Calculated properties

crystal  system  functional  remark  excess stress per face along the cell's 5.20 Å edge (positive if tensile) [N/m]  excess stress per face perpendicular to the cell's 5.20 Å edge (positive if tensile) [N/m]  magnitude of the shear excess stress per face along the cell's 5.20 Å edge [N/m]
free-standing (100) slab of tetragonal (P42/nmc) ZrO2 with 4 cation layers  clean slab, indexed to a 3.6 × 3.6 × 5.2 Å bulk cell  r²SCAN+rVV10  not checked against measurements; the film left that phase as it relaxed, and what it became depends on the search  -3.60  6.60  0.02